Compound & Case & Theory & Remark & Shortest Mn-Mn distance in the cluster [Å] & Shortest bond length to surface Si [Å] & sum of the Bader charges of the cluster atoms [e] & Hirshfeld-partitioned net spin moment on the supported cluster [μ_B] & Cluster adhesion energy referenced to the unrelaxed gas-phase cluster in its supported shape (positive means bound) [eV] \\
\hline
a 3-atom Mn cluster on bare Si(100), with buckled dimers (p(2×2)) & lowest heaped or upright form & r2SCAN+rVV10 & may include a change of the surface itself; an atom lies within the surface; the heaped form may be barely stable, or a saddle & 2.51 & 2.39 & 1.70 & 3.2 & 6.85 \\